the reaction AlH3Cl* → AlH3* + Cl* on Al/Cu-terminated η2-CuAl(001) (axes b < c < a) | rev-vdW-DF2 (remark: this method missed its lab check; an earlier saddle may be higher) | activation energy (Ea) relative to the adsorbed reactant state 0.30 eV